Simulation summary

compound; case; functional; remark; result
near-interface O vacancy with 2 incorporated F atoms in an amorphous Al2O3/bixbyite In2O3(001) stack; z = 0.1 Å into amorphous Al2O3, with z = 0 at interface 1; DFT-HSE06; "one site in one model; includes a wider rearrangement of the stack; not checked against measurements"; Eb relative to 2 free F atoms (positive if bound), at fixed charge q = 0 9.34 eV
adsorbate-free Mo(110) surface; ordered monolayer of the amine C4H11N (R-NH2 → RNH2*, R = butyl), Γ = 4.09 molecules nm⁻², 2/cell; BEEF-vdW on rev-vdW-DF2 geometries; "this kind of calculation missed its lab check; such changes were mostly too negative"; work function change upon coating -2.44 eV
gas-phase dissociative electron attachment e⁻ + BuPO3H2 → CH2CH2P(O)(OH)2 + C2H5⁻; parent molecule: butylphosphonic acid; CCSD(T)//ωB97X-D3(BJ); not checked against measurements; 0 K thermochemical threshold energy 3.98 eV
polar orthorhombic (Pca21) HfO2 with Ni on 6.25% of the cation sites and compensating vacancies on 3.12% of the O sites; zero pressure, one Hf30Ni2O62 SQS; DFT (LDA); the gap is narrow, which makes responses unsure; "εr^S (static, mean) 20.8; static dielectric constant along the long a axis at fixed strain 18.7; ε22(0), electronic plus ionic, at fixed strain 22.0; static k value along the polar c axis at fixed strain 21.8"